Calculated properties

Q: What does DFT-r2SCAN give for Ta (space group No. 229) (under uniaxial tension along [111], all other stress components relaxed) (remark: the structure may change to another form before the highest stress)?
A: The frequency of the softest non-translational phonon mode in a small supercell under 20% tensile strain (negative values denote imaginary modes) is -0.24 THz.

Task: estimate the rev-vdW-DF2//r2SCAN+rVV10 result for the reaction Al(CH3)2* → AlCH3* + CH3* (decomposition of an adsorbed fragment; the group's CH3 moves to a surface Si atom that is three or more bonds from its site, and its Al atom bonds to a surface Si atom that is two bonds from its site) at the two atoms of one dimer (Si-Al(CH3)2 and Si-CH3) on otherwise unpassivated Si(001)-(2×1) (2.36 nm² slab cell) (remark: not checked against measurements; a state with two lone dangling bonds may have a lower, spin-polarized form; the surface rearranged as it relaxed).
Answer: reaction energy ΔE -0.74 eV